2H-AgGaO2, Sn_Ga, dopant: Sn, 25%
functional: DFT-PBEsol
lattice constant a: 3.052 Å
lattice constant c: 12.64 Å
mean distance from the doped site to its 6 nearest neighbours: 2.154 Å
change in volume per atom: 6.851 %

Heusler FeCo2Ge, (110) facet, film 8.0 angstroms in thickness
functional: DFT-PBEsol
mean distance to the nearest neighbour: 2.400 Å
distance between the film's outermost nuclei: 6.304 Å
shortest distance between two atoms: 2.350 Å

YGa3 in P63/mmc
functional: PET-MAD-S 1.6 (machine-learned potential)
volume: 19.3 Å³/atom

trigonal Cd2PI in P3m1, No. 156, (11-20) facet, film 8.7 angstroms in thickness
functional: DFT-PBE
calculated smallest direct gap: 1.370 eV

CoNi2Si6 in P-3m1
functional: DFT (LDA)
remark: doubtful: it includes the strain energy of another functional's geometry
energy of formation: -0.44 eV/atom

tetragonal HfO2 in P42/nmc, No. 137, (100) facet, film 5.4 angstroms in thickness
functional: HSE06@PBE
electron affinity: 1.73 eV
expt.: HfO2 (phase not stated): electron affinity 2.7 eV

tetragonal ordered InP0.5As0.5 in P-4m2, No. 115
functional: DFT-PBE
volume: 28.0 Å³/atom

NaLiAl2O4 in C2/m
functional: DFT-PBEsol
static permittivity: 12.7

orthorhombic Si3GeSn2 in Imm2, No. 44, (100) facet, 4.1 Å slab, dangling bonds saturated with H
functional: DFT (LDA)
electron affinity: 3.67 eV

bcc In, (110) facet, film 8.1 angstroms in thickness
functional: DFT-PBE
work function: 3.90 eV
expt.: In (I4/mmm): work function 4.2 eV (clean surface in vacuum)

monoclinic Cd12Se9Te2S in Cm, No. 8
functional: SCAN
volume: 29.2 Å³/atom

trigonal Si2SnC in P31m, No. 157
functional: DFT-PBEsol
shear modulus (Hill average): 69.21 GPa
Young's modulus (Hill average): 171.8 GPa
elastic constant C11: 211.3 GPa
elastic constant C12: 65.72 GPa
elastic constant C13: 52.75 GPa
elastic constant C33: 231.1 GPa

rutile MnF2 in P42/mnm, No. 136, Bi_Mn, sublattice concentration 1/8
functional: DFT-r2SCAN
largest spin moment on one atom: 4.251 μB

cubic HAlO2 in Pa-3, No. 205, (001) facet, film 11.9 angstroms in thickness
functional: HSE06@PBE
ionization energy: 8.30 eV

tetragonal MoGeSi in I4mm, No. 107
functional: SevenNet-l3i5 (machine-learned potential)
energy of formation: -0.30 eV/atom

orthorhombic InAl2P2As in Imm2, No. 44, (100) facet, film 8.0 angstroms in thickness
functional: DFT-PBE
remark: doubtful: it includes the strain energy of another functional's geometry
surface energy: 0.72 J/m2

Ga6P3Sb2As in C2, (100) surface, 18.4 Å film
functional: DFT-PBE
ionization energy: 4.82 eV

rhombohedral ordered In1.5Ga0.5O3 in R3, No. 146, In_i[0], 40-atom supercell, referenced to the pure elements
functional: SevenNet-l3i5 (machine-learned potential)
defect formation energy: 4.74 eV

tetragonal RbSr3AsSe2 in P4/mmm, No. 123, Te_As, sublattice concentration 1/4
functional: PBE+D3(BJ)
substitution energy: -1.59 eV

tetragonal Ni2CdO4 in I41/a, No. 88
functional: DFT-r2SCAN
net moment: 0.29 μB/atom

zinc blende HfC, (110) facet, film 8.8 angstroms in thickness
functional: DFT-PBE
remark: doubtful: it includes the strain energy of another functional's geometry
surface energy: 1.96 J/m2
expt.: HfC (phase not stated): mean surface energy 1.825 J/m² (1773 K, multiphase equilibrium)

monoclinic ordered K1.5Na1.5SbO4 in P2, No. 3
functional: DFT-PBEsol
energy of mixing from K3SbO4 and Na3SbO4 in the P2/c structure: 37.87 meV/atom

triclinic ordered Sb2Se0.5S0.5Te2 in P1, No. 1
functional: DFT-r2SCAN
calculated widest gap near the Fermi level: 0.585 eV
calculated gap between filled and empty levels: 0.585 eV

monoclinic In6Te2Se3S in Cm, No. 8, atomically thin sheet, 2-layer
functional: PBE+D3
remark: doubtful
ionization energy: 5.26 eV